Calculated properties

Calculations on electrons in the conduction band of Mg6Bi2PN (Fm-3m) with HSE06 + SOC yield a peak relaxation-time-normalized power factor at 600 K with S at least 100 μV K⁻¹ in absolute value of 26 ×10¹⁰ W/(m K² s).

With r2SCAN+U and HSE06, we obtain for lithium manganese borate (LiMnBO3) (P-6) (remark: signs depend on the cell's orientation) a d11 of 0.0 pC/N and a d22 of 3.3 pC/N.